Within PBEsol, the (1 1 0) face of AgHS (space group Ama2) (film thickness 10.8 Å) is found to have a γ_surf of 0.15 J m⁻².

Te substituting for Sb in CsSnSb (space group P63mc) (1 in 8) was studied in r²SCAN, where its lattice parameter along the a axis equals 4.539 Å, its c equals 14.25 Å, its mean dopant–neighbour distance over the 3 closest atoms equals 3.109 Å and its relative change in mean atomic volume equals 0.883 %.

Within optPBE-vdW, indium replacing palladium (11-fold site) in Pd2Ge (space group P31m) (1 out of 18) (remark: doubtful: it includes the strain energy of another functional's geometry) is found to have a ΔE_sub of 0.99 eV.

Within r2SCAN+SOC, the (1 1 0) face of CaIrB (space group C2/m) (film thickness 10.9 Å) (remark: doubtful: it includes the strain energy of another functional's geometry) is found to have a γ_surf of 1.22 J m⁻².